DFT results

[DFT-PBEsol] BiAg2GaS4 [I-4] (remark: doubtful: the cell is unstable against strain in DFT): elastic modulus C11 = 69.73 GPa, elastic modulus C12 = 55.68 GPa, elastic modulus C13 = 56.88 GPa, elastic modulus C33 = 77.09 GPa, elastic modulus C44 = -9.76 GPa